Calculated properties

Si$_{3}$N$_{4}$ [P6$_{3}$/m, hexagonal], cleavage through a sheet of interstitial H in the (10-10) plane, β-Si$_{3}$N$_{4}$ type, H coverage of the cleavage plane 9.06 atoms/nm² (2 per primitive 1×1 cell), neutral supercell, cleavage between atomic layers 1.24 Å apart, Si termination on both faces | r²SCAN | rigid-body separation energy E$_{sep}$ at a crack opening of 2.2 Å: 2.942 J/m² | unrelaxed cleavage energy at full separation: 3.110 J/m²
the gas-phase dissociative ionization e⁻ + GeH2(OH) → GeH(OH)⁺ + H + 2 e⁻ | r2SCAN-D4//ωB97X-D3(BJ) (remark: not checked against measurements) | thermodynamic energy threshold E$_{thr}$ at 0 K: 10.83 eV
bare RuAl(110), surface Al atom (bonded to 6 Ru and 3 Al, and to Cl of the adsorbate; level with the adsorbate-free surface's top heavy atom) beside reacted SiCl4 (split into Cl2Si (on Ru) and 2 × Cl (on Al and Ru)), coverage 1.00 per nm² | r2SCAN on r2SCAN+rVV10 geometries (remark: other products may be lower) | Q$_{Bader}$ of Al (ground state): 1.93 e | Bader charge on Al in the core-hole state, including the charge of the hole: 0.61 e
interstitial O$_{2}$ in a-InGaZnO with In:Ga:Zn = 2:1:2, site beside a cavity, triplet O$_{2}$ when q = 0, metal-bonded through only one O, O–Zn bond length 2.32 Å | HISS (remark: a learned potential made the glass; not checked against measurements, and a related check on crystals missed; one site in one model) | (2−/0) CTL below the CBM: 1.02 eV
reaction Ru(chd)* → Ru(cyclo[CH2CHCHCHCHCH])* + H* on Ru(10-15), chd: 1,3-cyclohexadiene | optB88-vdW//rev-vdW-DF2 (remark: this method puts whole depositions too far uphill) | ΔE$_{rxn}$ (species adsorbed separately): -0.43 eV
bare TiN(100), reaction Hf(OiPr)4 → C12H27HfO4* + H* (by C-H scission, on the surface's metal atoms; Hf(OiPr)4 = tetraisopropoxohafnium), 1.78 nm² cell | r2SCAN+rVV10 | C–H separation at the saddle point for the bond that breaks: 1.72 Å | lower bound on the imaginary frequency of the transition state: 951 cm⁻¹ | zero-point energy of the transition state less that of the separated reactants: -0.14 eV
Si(110), with one H on each top Si atom, etch step (*Si)(*SiH)2SiH + HF(g) → (*Si)(*SiH)2SiF + H2(g) (HF replacing H), 1.25 nm² cell | r2SCAN+rVV10 | dipole change Δμ per cell along the outward surface normal (TS minus starting surface): -0.13 e Å | Hirshfeld charge at the saddle point on the Si atom taking part in the reaction: 0.15 e | Hirshfeld charge at the saddle point on the F atom taking part in the reaction: -0.19 e | change in supercell dipole along the outward surface normal, from the pre-reaction surface to the post-reaction surface free of gaseous products: -0.10 e Å
gaseous InH2(NHtBu), name: (tert-butylamido)dihydridoindium | B2GP-PLYP-D3(BJ)//ωB97X-D3(BJ) (remark: not checked against measurements) | vertical ionisation energy (VIE): 8.22 eV | first adiabatic ionization energy: 7.65 eV | adiabatic EA: 0.33 eV | VDE (anion): 1.07 eV
F$_{2}$ on an unsupported h-BN monolayer, adsorbed without dissociation, 0.74/nm² | r2SCAN+rVV10 (remark: not checked against measurements; at best metastable, as a reacted form is lower in r2SCAN+rVV10) | energy of adsorption, negative when adsorption is favorable: -0.27 eV
amorphous ternary oxide containing indium and zinc in a mole ratio of 1 to 3, nearest metal to an H on metal at interstitial H (charge -1) | LAK ΔSCF on r2SCAN geometries (remark: not checked against measurements; a learned potential made the glass; without the cell's charged background, about 0.2 eV higher per unit of positive charge; some sites include a lasting rearrangement of the glass; most sites probably have a lower form) | Zn 2p core-level shift (CLS) averaged over 15 Zn sites and referenced to the mean Zn binding energy in the defect-free film: 0.08 eV | Zn 2p XPS binding-energy shift from the element's average in the defect-free film (lowest of 15 sites occupied by Zn): -0.30 eV | highest Zn 2p core-level shift among 15 Zn sites, relative to the mean Zn 2p binding energy of the defect-free film: 0.34 eV | Zn 2p core-level binding energy shift relative to the Zn average in the defect-free film, averaged over the 10 sites bonded to 3 O and 1 H: 0.17 eV | Zn 2p core-level binding energy shift relative to the Zn average in the defect-free film, averaged over the 4 sites bonded to 4 O and 1 H: -0.08 eV
amorphous In-Ga oxide (In:Ga = 1:1), O atom (bonded to 1 In and 2 Ga; 3.32 Å from the defect) (the higher in coupling of 2 such) at an O vacancy (charge +2; the missing O was bonded to 2 In and 1 Ga; nearest metals In at 2.1 Å, In at 2.7 Å, Ga at 3.0 Å, Ga at 3.1 Å and Ga at 3.2 Å) | LAK on r2SCAN geometries (remark: such values missed their lab check; a learned potential made the glass; includes a lasting rearrangement of the glass) | ¹⁷O QCC (C_Q): 5.16 MHz
reaction Ti(CH3CH(CH3)O)2* → Ti(CH3CH(CH3)O)* + CH3CH(CH3)O* on Al-terminated Al3Ti(110) | rev-vdW-DF2 (remark: this method puts whole depositions too far uphill) | ΔE$_{rxn}$ (species adsorbed separately): 0.76 eV
monoclinic HfO$_{2}$ [P2$_{1}$/c, monoclinic], In$_\text{Hf}$-Va$_\text{O}$ associate, charge 0, spin 1/2, on the O site with 3 Hf at a mean 2.08 Å, about C1 symmetry, nucleus: Hf with 6 O at 1.99 to 2.22 Å, 3.26 Å from the atom with the most spin | r2SCAN on HSE06 geometries (remark: this charge is never the stable one) | atomic spin population (Voronoi partitioning): 0.102 electrons
non-crystalline In–Ga–Zn oxide with [In]:[Ga]:[Zn] = 1:3:6, O atom (bonded to 1 Ga and 2 Zn; 3.90 Å from the defect) at interstitial H (charge +1; as a hydroxyl; nearest metals Ga at 2.4 Å, Zn at 2.4 Å, Zn at 2.6 Å, Ga at 3.2 Å and Zn at 3.4 Å) | HSE06 on r2SCAN geometries (remark: such values missed their lab check; a learned potential made the glass) | ¹⁷O QCC (C_Q): 5.09 MHz
amorphous ternary oxide containing indium and gallium in a mole ratio of 1 to 2, O vacancy holding two H (charge +1; as two H on metals; the missing O was bonded to 1 In and 2 Ga; nearest metals Ga at 1.8 Å, In at 2.4 Å, In at 3.1 Å, Ga at 3.3 Å and Ga at 3.4 Å) | r²SCAN (remark: not checked against measurements; a learned potential made the glass; this form is never the stable one in HSE06) | overall ESR hyperfine broadening from In, Ga and H nuclei (standard deviation σ): 20.8 mT | square root of the second central moment of the full EPR spectrum due to In, Ga and H hyperfine interactions without the nucleus contributing most: 15.1 mT | spin participation ratio (as a fraction of a cell of about 180 atoms): 0.016
oxidation of the Si-Si bond in the silicon cluster model Si(OH)$_{3}$-SiH$_{3}$ by H$_{2}$O$_{2}$ in aqueous solution, with 2 extra water molecules treated explicitly, 1 mol L⁻¹ etchant, oxidation via a multistep mechanism | ωB97M-V/SMD//B3LYP-D4 (remark: this method missed its lab check) | gas-phase ΔE$_{el}$ part of the activation Gibbs energy at 25 °C: 28.7 kJ/mol | continuum solvation contribution to the Gibbs energy of activation at 25 °C: 11.7 kJ/mol | ZPE correction to the activation free energy at 25 °C: 2.5 kJ/mol | thermal enthalpy term ΔH‡_therm of the Gibbs energy of activation at 25 °C: -2.3 kJ/mol | entropic contribution (−TΔS‡) to the Gibbs free energy of activation at 25 °C: 54.4 kJ/mol
isolated slab with 4 metal-atom layers built from bulk ferroelectric Pca21 Hf$_{0.5}$Zr$_{0.5}$O$_{2}$ in the (100) orientation, alternating hafnium and zirconium planes, polar c axis, lattice relaxed in the film plane, areas taken as cut, both faces bare and named by the polarization as cut | HSE06 on r2SCAN+rVV10 geometries (remark: not checked against measurements; the film left that phase as it relaxed, and what it became depends on the search; the k-mesh can miss a band edge) | IP of the P+ surface: 9.25 eV | VBM depth below the vacuum level of the negative polar face: 9.24 eV | electron affinity χ of the positively poled surface: 3.51 eV | electron affinity of the negative polar surface: 3.50 eV | theoretical bandgap energy (counting any surface states): 5.74 eV
argutite (GeO$_{2}$), Zr$_\text{Ge}$ defect, charge state 0 | r²SCAN (remark: such values missed their lab check) | initial-state ΔE$_{B}$(O 1s) w.r.t. perfect crystal (avg. of 4 atoms at r = 2.0 Å from defect center, lower-valued of 2 site types at this r): -0.38 eV | mean O 1s BE shift vs. defect-free bulk in the initial-state approximation (2 atoms 2.0 Å from the defect centre, higher-valued of 2 groups at this distance): -0.17 eV | initial-state contribution to the Ge 2p XPS binding-energy shift from the pristine crystal, averaged over 2 atoms 2.9 Å from the defect centre: -0.08 eV | initial-state contribution to the O 1s XPS binding-energy shift from the pristine crystal, averaged over 4 atoms 3.3 Å from the defect centre: 0.08 eV | initial-state contribution to the O 1s XPS binding-energy shift from the pristine crystal, averaged over 3 atoms 3.5 Å from the defect centre: -0.07 eV | initial-state contribution to the O 1s XPS binding-energy shift from the pristine crystal, averaged over 2 atoms 5.2 Å from the defect centre: 0.11 eV
non-crystalline In–Ga–Zn oxide with [In]:[Ga]:[Zn] = 5:1:3, O atom (bonded to 4 In; 3.14 Å from the defect) at an O vacancy (charge 0; the missing O was bonded to 3 In and 1 Zn; nearest metals In at 1.7 Å, In at 1.9 Å, Zn at 2.2 Å, In at 2.7 Å and In at 3.5 Å) | r²SCAN (remark: such values missed their lab check; a learned potential made the glass) | ¹⁷O QCC (C_Q): 1.24 MHz | quadrupole asymmetry parameter η: 0.59
gas-phase dissociation Ta(CH2Ph)Cl4 → Ta(CH2Ph)Cl3 + Cl | PBE0-D3(BJ)//ωB97X-D3(BJ) (remark: not checked against measurements) | bond dissociation energy at 0 K: 3.75 eV
w-GaN:Sc with Sc at 16.7% of cation sites, (0001) film, biaxial strain ε = +2%, one quasi-random cation arrangement in a Ga$_{40}$Sc$_{8}$N$_{48}$ cell | DFT-LDA (remark: the same calculation in HSE06 missed its lab check) | theoretical bandgap energy (counting any defect levels): 2.18 eV
sapphire (Al$_{2}$O$_{3}$), vacancy on Al's site, direction-averaged, q = -3, n$_{def}$ = 1e20 cm⁻³, carrier-phonon scattering not included | PBEsol (partly with r2SCAN force constants) + T-matrix and Boltzmann transport (remark: the same calculation in r2SCAN missed its lab check on dopants that give free carriers; the defect's scattering is probably a little low; the change in the bonds probably reaches beyond the atoms calculated; a lower structure may have been missed; this charge state may not be the stable one) | lattice contribution to thermal conductivity at room temperature including boundary scattering with L$_{b}$ = 20 nm: 10.0 W/(m K) | lattice contribution to thermal conductivity at room temperature including boundary scattering with L$_{b}$ = 100 nm: 15.7 W/(m K) | lattice contribution to thermal conductivity at room temperature including boundary scattering with L$_{b}$ = 1000 nm: 23.0 W/(m K)
dissociation of adsorbed CH$_{3}$C into adsorbed CH$_{3}$ and adsorbed C on the Si-terminated (112) surface of tetragonal WSi$_{2}$ | harmonic transition-state theory on rev-vdW-DF2 (remark: this method missed its lab check on barriers) | log10 k$_{fwd}$ (s⁻¹) at 200 °C: -10.3 | log10 k$_{fwd}$ (s⁻¹) at 300 °C: -6.2 | log10 k$_{fwd}$ (s⁻¹) at 400 °C: -3.2
Mn/graphene (single adatom) | r2SCAN+rVV10 (remark: this method missed its lab check on barriers) | E$_{a}$ for hopping along the fast-diffusion direction: 0.125 eV
initially bare CoSi2(111), ending in a Si-Co-Si trilayer, after adsorbing 12.8 H per nm², removal of one surface atom as Co(g), surface unit cell of 1.10 nm² | r2SCAN+rVV10 (remark: not checked against measurements; an upper bound) | minimum removal energy over the sites sampled, any ligands coming from the surface: 5.97 eV
glassy Nb$_{2}$O$_{5}$, one He atom, closest guest–host pair He···O at 2.26 Å, in one cell's bottleneck, bounded by a ring of 5 Nb plus 5 O and centred 2.15 Å from the nearest atom of the glass without the guest | r2SCAN on r2SCAN+rVV10 geometries (remark: not checked against measurements; a learned potential made the glass) | E$_{TS}$ − E$_{gas}$ for permeation (TS: highest point of the easiest path through the glass, gas: free-gas reference state): 0.39 eV | energy barrier for diffusion along the easiest path through the glass (highest point minus lowest-energy site): 0.36 eV
N on O's site in amorphous InGaZnO4 of low density (4.75 g/cm³), charge 0, with N bonded to Zn at 1.97 Å, Zn at 1.98 Å, Zn at 2.00 Å, In at 2.10 Å | r²SCAN (remark: a learned potential made the glass) | q$_{Bader}$ of that N: -1.24 e
hydrogen interstitial near the interface of nitrided SiO$_{2}$ on polar 4H-SiC surfaces, 1.5 Å into the amorphous SiO2 from interface 1, the Si face, (0001), of 4H-SiC against nitrided SiO2, bonded to 1 C at charge +2, bonded to 1 C at charge -1 | HSE (remark: one site in one model; includes a wider rearrangement of the stack; not converged with the cell's size; this method missed its lab check) | effective correlation energy U (negative for negative-U behavior), charge state +1: 1.98 eV | effective correlation energy U (negative for negative-U behavior), charge state 0: 1.22 eV
Si$_{2}$N$_{2}$O [Cmc2$_{1}$, orthorhombic], Al$_\text{Si}$-H$_\text{i}$ associate, charge 0, C1 symmetry, atom: the defect's H, with 1 N as neighbours | r²SCAN | on-site IFC along the stiffest principal axis (rest of the lattice fixed): 37.9 eV/Å² | self-force constant along the middle principal axis with the rest of the lattice frozen: 4.75 eV/Å² | minimum principal value of the onsite force-constant tensor Φ$_{ii}$ (all other atoms clamped): 3.41 eV/Å² | H − D isotopic difference in harmonic zero-point vibrational energy (ZPVE): 93 meV
C adsorbed on Ir(111), 1.7 × 10¹⁴ C atoms/cm², lowest-energy position | rev-vdW-DF2 | vibrational wavenumber of C in the frozen host (lowest of its three modes): 535 cm⁻¹ | C local vibrational mode (LVM) frequency, middle of three, host frozen: 539 cm⁻¹ | C local vibrational mode (LVM) frequency, highest of three, host frozen: 592 cm⁻¹
missing oxygen atom in amorphous In-Ga-Zn oxide with In, Ga and Zn in the atomic ratio 3:1:2, S2 (168-atom structural model) | HSE06 (relaxed in HSE06) + transition-state theory with r2SCAN prefactors (remark: a learned potential made the glass; not checked against measurements) | activation energy of diffusion for the defect in the +2 charge state, 100–400 °C: 1.39 eV | lg(D$_{0}$ / cm² s⁻¹), charge state +2, Arrhenius fit over 100–400 °C: -2.4
reaction Al(CH3)3* → Al(CH3)2* + CH3* on Al/Ni-terminated NiAl(110) precovered with 3.2 CH2CHCH2 per nm², 0.94 nm² surface supercell | rev-vdW-DF2 (remark: this method missed its lab check on clean surfaces' barriers; the saddle has no imaginary mode on a rigid slab; it binds differently on the clean surface) | difference in gas-referenced transition-state energy between the covered and clean surfaces (covered − clean): 0.48 eV